First-principles data

CoNi$_{2}$Al$_{3}$ (P$\bar{3}$m1)
functional: r²SCAN
ΔE$_{f}$: -0.6 eV per atom

NbNi$_{2}$Cu (P4/mmm)
functional: r²SCAN
ΔE$_{f}$: 0.1 eV per atom

MgTiAuAg (F$\bar{4}$3m)
functional: rVV10
ΔE$_{f}$: -0.3 eV per atom

Zr$_{2}$Cu$_{2}$GeSiSb$_{2}$ (P$\bar{4}$m2)
functional: r²SCAN
ΔE$_{f}$: -0.4 eV per atom

MgAgF$_{4}$ (P2$_{1}$/c)
functional: LDA
remark: doubtful: it includes the strain energy of another functional's geometry
ΔE$_{f}$: -2.5 eV per atom

CsRbAu$_{2}$O$_{4}$ (Amm2)
functional: LDA
remark: doubtful: it includes the strain energy of another functional's geometry
ΔE$_{f}$: -1.0 eV per atom

WAl (Fd$\bar{3}$m)
functional: HSE06
remark: doubtful: it includes the strain energy of another functional's geometry
ΔE$_{f}$: 0.0 eV per atom

Cs3Sc2AlSb3H3 (R3)
functional: r2SCAN+SOC
ΔE$_{f}$: -0.6 eV per atom